Within r2SCAN+rVV10, the reaction C5H10F3OSi* + H* → C5H11F3OSi at a full inhibitor layer of (dimethylamino)dimethyl(3,3,3-trifluoropropyl)silane (bound by SiMe2(C2H4CF3)(NMe2) + H* → SiC5H10F3* + C2H7N; 1.8 per nm²) on amorphous Al2O3 with 7.2 OH per nm² (1.11 nm² cell) (remark: one patch of a glass that a learned potential made; the slab has a lower form) is found to have a transition-state Bader charge of the reacting Al atom of 2.58 e and a transition-state Bader charge of the reacting H atom of 0.62 e.